| formula | space group | case | theory | remark | result |
|---|---|---|---|---|---|
| quartz (SiO2) | P3_221 | Mg_Si–Mg_Si pair | r²SCAN | Mg_Si–Mg_Si can rearrange into a lower defect | transition level above valence band (0/-1) 2.06 eV; transition level above valence band (-1/-2) 3.31 eV |
| NiAs-type MgTe | P63/mmc | Sc on Mg's site | HSE | - | transition level above valence band (+1/0) 1.50 eV; transition level below conduction band (+1/0) 0.01 eV |
| Sb2S3 | C2/m | Cl on S's site, site 4i at 0.43 0 0.15 | r²SCAN+rVV10 with HSE06 band edges | - | transition level above valence band (+1/-1) 1.43 eV; transition level below conduction band (+1/-1) 0.34 eV |
| SrLaGaO4 | I4mm | V_Sr center | r²SCAN with HSE06 band edges | further charges may be stable | transition level above valence band (-1/-2) 1.41 eV; transition level below conduction band (-1/-2) 3.38 eV |
| Si-I | - | V_Si–Te_Si pair | r²SCAN | - | transition level above valence band (+1/0) 0.28 eV; transition level above valence band (0/-1) 0.70 eV; transition level above valence band (-1/-2) 0.74 eV |
| orthorhombic InVO4 | - | In_i center | HSE | - | transition level above valence band (+3/+2) 2.20 eV; transition level below conduction band (+3/+2) 2.51 eV; transition level above valence band (+2/-1) 3.39 eV; transition level below conduction band (+2/-1) 1.32 eV |
| monoclinic HfO2 | P2_1/c | V_Hf–S_O pair | r²SCAN | the host may rearrange around S_O–v_Hf(+4); S_O–v_Hf(0) can rearrange into a lower defect; S_O–v_Hf can rearrange into a lower defect | transition level above valence band (+4/0) 1.31 eV |
| zinc-blende CdTe | - | V_Te–P_Te pair | r²SCAN | the host may rearrange around P_Te–v_Te(-1) | transition level above valence band (+1/-1) 1.00 eV |
| m-ZrO2 | - | Ga_Zr center | r²SCAN with HSE06 band edges | further charges may be stable | transition level above valence band (+1/-1) 1.01 eV; transition level below conduction band (+1/-1) 4.20 eV |
| Ruddlesden-Popper Sr2TiO4 | I4/mmm | Li on Sr's site | r²SCAN with HSE06 band edges | - | transition level above valence band (0/-1) 0.76 eV; transition level below conduction band (0/-1) 2.76 eV |
| Mg3ZnS4 | P-43m | V_S center | HSE | further charges may be stable | transition level above valence band (+2/0) 2.21 eV; transition level below conduction band (+2/0) 1.89 eV; transition level above valence band (0/-1) 3.98 eV; transition level below conduction band (0/-1) 0.12 eV |
| MgCdZn2Te4 | I-42m | Al_Mg center | HSE | - | transition level above valence band (+1/0) 2.22 eV; transition level below conduction band (+1/0) 0.02 eV |